Calculated properties

At the ωB97M-V/SMD//B3LYP-D4 level, the aqueous cleavage of the Si-O bond of Si(OH)$_3$-OSi(CH$_3$)$_3$ (a cluster model of a silylated oxide or low-k film) by water (3 additional explicit water molecules, pure water, associative mechanism) (remark: this method missed its lab check) shows a gas-phase electronic contribution to the activation free energy at 25 °C of 17.2 kJ mol⁻¹, a contribution of implicit solvation to the free energy of activation at 25 °C of 11.2 kJ mol⁻¹, a ZPE contribution to ΔG‡ at 25 °C of 16.8 kJ mol⁻¹, a thermal enthalpy contribution to the Gibbs free energy of activation at 25 °C of -6.8 kJ mol⁻¹ and a −TΔS contribution to ΔG‡ at 25 °C of 60.5 kJ mol⁻¹.
At the ωB97M-V/SMD//B3LYP-D4 level, the aqueous oxidation of the Si-H bond of Si(OSiH3)2(SiH3)-H (a cluster model of silicon's native oxide) by H2O2 with F⁻ (1 mol dm⁻³ preassociated etchant, 3 further water molecules treated explicitly, oxidation in more than one elementary step) (remark: this method missed its lab check) shows a gas-phase electronic contribution to the activation free energy at 25 °C of -40.6 kJ mol⁻¹, a contribution of implicit solvation to the free energy of activation at 25 °C of 77.6 kJ mol⁻¹, a ZPE contribution to ΔG‡ at 25 °C of -5.7 kJ mol⁻¹, a thermal enthalpy contribution to the Gibbs free energy of activation at 25 °C of -0.9 kJ mol⁻¹ and a −TΔS contribution to ΔG‡ at 25 °C of 58.8 kJ mol⁻¹.
At the ωB97M-V/SMD//B3LYP-D4 level, the cleavage of the Si-N bond in Si(OH)$_2$F-NHSiH$_3$ (Si3N4 cluster model) by aqueous F⁻ in the presence of NH$_4$⁺ (associative reaction path, 1 M etchant as a preformed complex, 3 added explicit waters) (remark: this method missed its lab check; ωB97M-V's Si-N barriers are far below those from measured etch rates) shows a gas-phase electronic contribution to the activation free energy at 25 °C of -78.8 kJ mol⁻¹, a contribution of implicit solvation to the free energy of activation at 25 °C of 44.9 kJ mol⁻¹, a ZPE contribution to ΔG‡ at 25 °C of 3.8 kJ mol⁻¹, a thermal enthalpy contribution to the Gibbs free energy of activation at 25 °C of -2.5 kJ mol⁻¹ and a −TΔS contribution to ΔG‡ at 25 °C of 59.1 kJ mol⁻¹.
According to ωB97M-V/SMD//B3LYP-D4, the aqueous cleavage of the Hf-O bond of Hf(OH)3-OAl(OH)2(H2O) (a cluster model of doped or mixed HfO2) by water (neat H₂O, hydrolytic route, 3 added explicit H₂O) (remark: this method missed its lab check; the metal has fewer neighbors than in many solids, so may react far more easily than its film; the metal may hold too few waters; ωB97M-V's barriers on metals are below measured ones; forms with a further bridge, which can be much lower, were left out) has a gas-phase electronic contribution to the activation free energy at 25 °C of 57.7 kJ mol⁻¹, a contribution of implicit solvation to the free energy of activation at 25 °C of -20.8 kJ mol⁻¹, a ZPE contribution to ΔG‡ at 25 °C of 9.7 kJ mol⁻¹, a thermal enthalpy contribution to the Gibbs free energy of activation at 25 °C of -6.5 kJ mol⁻¹ and a −TΔS contribution to ΔG‡ at 25 °C of 14.9 kJ mol⁻¹.
According to ωB97M-V/SMD//B3LYP-D4, aqueous NH$_3$-assisted H$_2$O$_2$ oxidation of the Si-H bond of SiH(GeH$_3$)$_2$-H, a cluster model for SiGe (1 mol dm⁻³ preassociated etchant, 3 further water molecules treated explicitly, oxidation in more than one elementary step) (remark: this method missed its lab check) has a gas-phase electronic contribution to the activation free energy at 25 °C of 79.6 kJ mol⁻¹, a contribution of implicit solvation to the free energy of activation at 25 °C of -20.1 kJ mol⁻¹, a ZPE contribution to ΔG‡ at 25 °C of 4.2 kJ mol⁻¹, a thermal enthalpy contribution to the Gibbs free energy of activation at 25 °C of 0.0 kJ mol⁻¹ and a −TΔS contribution to ΔG‡ at 25 °C of 54.4 kJ mol⁻¹.
At the ωB97M-V/SMD//B3LYP-D4 level, the aqueous oxidation of the Ge-Ge bond of GeH-Ge at a corner of a ten-atom cage cut from germanium and capped with H, as on a (111) face (a cluster model of germanium) by H2O2 (oxidation by a one-step mechanism, 1 mol dm⁻³ etchant, 3 explicit water molecules added) (remark: this method missed its lab check; B3LYP-D4 and ωB97M-V disagree, so the saddle may be misplaced; probably too high, as this functional overestimates saddles with a long O-O bond; ωB97M-V's barriers for Ge and SiGe are far above those from measured etch rates) shows a gas-phase electronic contribution to the activation free energy at 25 °C of 77.3 kJ mol⁻¹, a contribution of implicit solvation to the free energy of activation at 25 °C of 49.3 kJ mol⁻¹, a ZPE contribution to ΔG‡ at 25 °C of -3.6 kJ mol⁻¹, a thermal enthalpy contribution to the Gibbs free energy of activation at 25 °C of 2.0 kJ mol⁻¹ and a −TΔS contribution to ΔG‡ at 25 °C of 50.7 kJ mol⁻¹.